First-principles data

1. Hg3S2Te [Cm]: mBEEF computed band gap 0.00 eV
2. Ga6AlN3Sb4 [Imm2, orthorhombic], constrained to the Ga6AlN3As4 lattice: HSE06 computed band gap 0.00 eV